First-principles data

formula  theory  remark  static dielectric constant ε0
amorphous 89Ta2O5–11Al2O3 (mol%)  r²SCAN  a learned potential made the glass  16.949
a-As11Ge11Se62Te16  r²SCAN  a learned potential made the glass  11.737
a-Ge25Sb9Se61Te5  r²SCAN  a learned potential made the glass  11.186
a-B43H30N27 (ρ = 2.489 g/cm³)  r²SCAN  a learned potential made the glass  7.979
amorphous 47.1B2O3–52.9ZnO (mol%)  r²SCAN  a learned potential made the glass  6.866
a-La0.55Zr0.23Lu0.22O0.693N0.615  r²SCAN  a learned potential made the glass  24.659
amorphous 25Ta2O5–48.8SiO2–26.2HfO2 (mol%)  r²SCAN  a learned potential made the glass  9.810
amorphous 72.6TiO2–23.6Ga2O3–3.8Ta2O5 (mol%)  r²SCAN  a learned potential made the glass  21.437
a-Ge26Sb21Se30Te23  r²SCAN  a learned potential made the glass  24.927
amorphous 72.2SiO2–11.1Al2O3–16.7CaO (mol%)  r²SCAN  a learned potential made the glass  5.760
a-Si0.75Zr0.18Al0.07O0.786N0.786  r²SCAN  a learned potential made the glass  9.821
amorphous 88.9SiO2–11.1P2O5 (mol%)  r²SCAN  a learned potential made the glass  3.956
amorphous 60Ta2O5–23La2O3–17Al2O3 (mol%)  r²SCAN  a learned potential made the glass  19.310
amorphous 23.5In2O3–38.3SnO2–38.3ZnO (mol%)  r²SCAN  a learned potential made the glass  15.523
amorphous Si80Al20 oxide  r²SCAN  a learned potential made the glass  4.249
amorphous 49.1In2O3–32.7Ga2O3–18.2WO3 (mol%)  r²SCAN  a learned potential made the glass  15.454